crystal & space group & case & functional & remark & formation energy [eV per atom] \\
\hline
ordered Mo$_{0.5}$W$_{0.5}$Cr$_{5}$ & Pmmm & m/n superlattice, m = 1, n = 1 & BEEF-vdW & doubtful: it includes the strain energy of another functional's geometry & 0.08 \\
Ca$_{4}$Pt$_{4}$ZnCd & Pmmm & m/n superlattice, m = 1, n = 1 & r²SCAN+SOC & doubtful: it includes the strain energy of another functional's geometry & -0.88 \\
Mo$_{4}$Co$_{2}$CuNi & Pmm2 & m/n superlattice, m = 1, n = 1 & r2SCAN & - & 0.16 \\
Ru2SiGe & R-3m & 2 + 2 superlattice & PET-MAD-S 1.6 (machine-learned potential) & - & -0.43 \\
Hf$_{3}$Zr$_{3}$Pt$_{4}$Ni$_{2}$ & Pm & m/n superlattice, m = 1, n = 1 & HSE06 & - & -0.99 \\
Y$_{3}$HfO & Pm$\bar{3}$m & - & BEEF-vdW & doubtful: it includes the strain energy of another functional's geometry & -1.05 \\
HfNbCSe & P$\bar{6}$m2 & - & r2SCAN & - & -1.09 \\
ZnCdTaN3 & Cm & 2 + 2 superlattice & LDA & doubtful: it includes the strain energy of another functional's geometry & -0.80 \\
SrZnIn2Sn & I4mm & - & PET-OMat-S (machine-learned potential) & - & -0.33 \\
TiMoSe$_{2}$Te$_{2}$ & P3m1 & - & rSCAN & doubtful: it includes the strain energy of another functional's geometry & -0.72 \\
LaVN$_{2}$ & P4/mmm & - & PBEsol & - & -1.28 \\
WV$_{4}$ & I4/m & - & r2SCAN & - & -0.04 \\